compound, space group, functional, result
AmSeS, "P21/c, no. 14", r2SCAN meta-GGA, band center ε_3p − E_F of occupied S states -2.93 eV
CeRu2CP, "Cmcm, no. 63", r2SCAN meta-GGA, band center ε_2p − E_F of occupied C states -4.41 eV; per-atom electron population of the occupied P(3p) states 3.4; band center ε_3p − E_F of occupied P states -4.94 eV
ScHf3Sn2C2, "P3m1, no. 156", r2SCAN meta-GGA, band center ε_5p − E_F of occupied Sn states -3.12 eV; per-atom electron population of the occupied C(2p) states 3.4; band center ε_2p − E_F of occupied C states -3.45 eV
KYbS2, "R-3m, no. 166", r2SCAN meta-GGA, band center ε_3p − E_F of occupied S states -1.67 eV
EuAgAs, P63/mmc, r2SCAN meta-GGA, band center ε_4s − E_F of occupied As states -11.51 eV; per-atom electron population of the occupied As(4p) states 4.0; band center ε_4p − E_F of occupied As states -3.12 eV
Cs3In2Br7, I4/mmm, r²SCAN+rVV10, band center ε_4p − E_F of occupied Br states -3.62 eV
LaAc2ThBi4, "P2/m, no. 10", r²SCAN+rVV10, band center ε_6p − E_F of occupied Bi states -2.44 eV
MnTa4C2S4, P2/m, r2SCAN meta-GGA, band center ε_3p − E_F of occupied S states -4.76 eV
Ba4AlSb4, "P42/nmc, no. 137", r²SCAN+rVV10, band center ε_5p − E_F of occupied Sb states -1.08 eV
La4Bi2SbSe, P2/m, r²SCAN+rVV10, band center ε_6p − E_F of occupied Bi states -2.17 eV; per-atom electron population of the occupied Sb(5s) states 1.5; band center ε_5s − E_F of occupied Sb states -9.19 eV; per-atom electron population of the occupied Sb(5p) states 3.7; band center ε_5p − E_F of occupied Sb states -2.41 eV; per-atom electron population of the occupied Se(4p) states 4.6
Y8PtAs3Te4, R-3m, r²SCAN+rVV10, band center ε_4p − E_F of occupied As states -3.11 eV; per-atom electron population of the occupied Te(5s) states 1.6; band center ε_5s − E_F of occupied Te states -12.29 eV; per-atom electron population of the occupied Te(5p) states 4.6; band center ε_5p − E_F of occupied Te states -3.89 eV
BaLaPtTe3, "Cmcm, no. 63", r²SCAN+rVV10, band center ε_5d − E_F of occupied Pt states -2.63 eV; per-atom electron population of the occupied Te(5s) states 1.7; band center ε_5s − E_F of occupied Te states -10.90 eV; per-atom electron population of the occupied Te(5p) states 4.7; band center ε_5p − E_F of occupied Te states -2.55 eV
Y6Ge2As3Te, C2/m, r²SCAN+rVV10, band center ε_4s − E_F of occupied As states -10.39 eV; per-atom electron population of the occupied As(4p) states 4.0; band center ε_4p − E_F of occupied As states -2.30 eV; per-atom electron population of the occupied Te(5s) states 1.6; band center ε_5s − E_F of occupied Te states -11.90 eV; per-atom electron population of the occupied Te(5p) states 4.5
La4Sb2AsSe, "P2/m, no. 10", r²SCAN+rVV10, band center ε_4p − E_F of occupied Se states -4.14 eV
Sc6AsP5, C2/m, r2SCAN meta-GGA, band center ε_3p − E_F of occupied P states -2.60 eV
Cu3GeSe3S, "Cm, no. 8", r2SCAN meta-GGA, band center ε_4p − E_F of occupied Se states -3.56 eV; per-atom electron population of the occupied S(3p) states 4.7; band center ε_3p − E_F of occupied S states -4.16 eV
EuZnGeS4, "Fddd, no. 70", r2SCAN meta-GGA, band center ε_4s − E_F of occupied Ge states -11.48 eV; per-atom electron population of the occupied Ge(4p) states 2.1; per-atom electron population of the occupied S(3p) states 4.7; band center ε_3p − E_F of occupied S states -4.01 eV
antiperovskite Y3SnC, -, r2SCAN meta-GGA, band center ε_2p − E_F of occupied C states -2.56 eV
Ba2LaSnS5, "Cmc21, no. 36", r²SCAN+rVV10, band center ε_5s − E_F of occupied Sn states -7.62 eV; per-atom electron population of the occupied Sn(5p) states 1.9; per-atom electron population of the occupied S(3p) states 4.9; band center ε_3p − E_F of occupied S states -3.35 eV
ZnAlSb2, "I-42d, no. 122", r²SCAN+rVV10, band center ε_5p − E_F of occupied Sb states -2.09 eV
KBi2Cl8, Cmmm, r²SCAN+rVV10, band center ε_3p − E_F of occupied Cl states -2.67 eV
Hf4GeC3, "P63/mmc, no. 194", r2SCAN meta-GGA, band center ε_2p − E_F of occupied C states -3.55 eV
Y3As2Se, "Immm, no. 71", r2SCAN meta-GGA, band center ε_4p − E_F of occupied Se states -4.83 eV
BaLa2CuS4, "Cmcm, no. 63", r²SCAN+rVV10, band center ε_3d − E_F of occupied Cu states -3.87 eV; per-atom electron population of the occupied S(3p) states 4.8; band center ε_3p − E_F of occupied S states -4.80 eV
La8Sb4AsSe3, "R-3m, no. 166", r²SCAN+rVV10, band center ε_4p − E_F of occupied Se states -4.22 eV
Ag2MgInTe4, "I-4, no. 82", r²SCAN+rVV10, band center ε_5s − E_F of occupied Te states -10.75 eV; per-atom electron population of the occupied Te(5p) states 4.7; band center ε_5p − E_F of occupied Te states -2.13 eV
K2Cu2UTe4, C2/m, r²SCAN+rVV10, band center ε_5f − E_F of occupied U states -1.02 eV; per-atom electron population of the occupied Te(5s) states 1.7; band center ε_5s − E_F of occupied Te states -11.37 eV; per-atom electron population of the occupied Te(5p) states 4.7; band center ε_5p − E_F of occupied Te states -2.97 eV
In15Bi4Sb, "P4/mmm, no. 123", r²SCAN+rVV10, band center ε_6p − E_F of occupied Bi states -2.83 eV; per-atom electron population of the occupied Sb(5s) states 1.7; band center ε_5s − E_F of occupied Sb states -8.64 eV; per-atom electron population of the occupied Sb(5p) states 3.2; band center ε_5p − E_F of occupied Sb states -2.78 eV
Y6P2TeSe3, "C2/m, no. 12", r2SCAN meta-GGA, band center ε_5p − E_F of occupied Te states -4.52 eV; per-atom electron population of the occupied Se(4p) states 4.7; band center ε_4p − E_F of occupied Se states -4.88 eV
Ac4AuS7, "C2/m, no. 12", r²SCAN+rVV10, band center ε_3p − E_F of occupied S states -2.81 eV
Sn3Te2Se, "Immm, no. 71", r²SCAN+rVV10, band center ε_5p − E_F of occupied Te states -3.35 eV; per-atom electron population of the occupied Se(4p) states 4.5; band center ε_4p − E_F of occupied Se states -3.57 eV
Y4GeSiS2, "I-4m2, no. 119", r2SCAN meta-GGA, band center ε_3p − E_F of occupied Si states -1.39 eV; per-atom electron population of the occupied S(3p) states 4.7; band center ε_3p − E_F of occupied S states -4.30 eV